Calculated properties

Calculations on the bcc Mo(001) / Cu-terminated θ-CuAl2(001) junction (listed from the bottom up, matched at 4:1 surface cells, strained by up to 2.5%, each crystal's close-packed rows turned from the last one's by 45°) with DFT-r2SCAN (remark: an idealized interface; the two crystals' first layers interlock; a layer is distorted or partly rebuilt; a lower structure may exist) yield an interlayer spacing between the lower Mo and the upper CuAl2 of 0.08 Å.
With DFT-r2SCAN, we obtain for the hcp Ru(0001) / 4 atomic planes of hcp Ti(0001) / CsCl-type RuAl(110) junction (stack listed bottom to top, 12:10:6 surface unit cells, maximum strain 3.7%, twist between close-packed rows of successive crystals 27° then 21°) (remark: an idealized interface) an interlayer distance between the lower Ru and Ti of 2.15 Å and a minimum Ru-Ti distance between the bottom Ru layer and the Ti layer of 2.35 Å.
Calculations on the RhAl(110)/TaN(111)/RhAl(110) sandwich with CsCl-type RhAl and 7 atomic planes of N-terminated rock-salt TaN (stack listed bottom to top, 8:12:8 surface unit cells, maximum strain 2.9%, twist between close-packed rows of successive crystals 7° then 7°) with DFT-r2SCAN (remark: an idealized interface; a layer is distorted or partly rebuilt) yield a TaN/RhAl interfacial spacing (RhAl on top) of 3.01 Å, a shortest interfacial N-Al distance, TaN to top RhAl of 3.02 Å and a shortest interfacial N-Rh distance, TaN to top RhAl of 3.31 Å.